Simulation summary

* Zr7C6 (zirconium carbide) in R-3m, #166, dilute Cu impurity: r2SCAN change of volume by one atom of Cu 6.2 Å³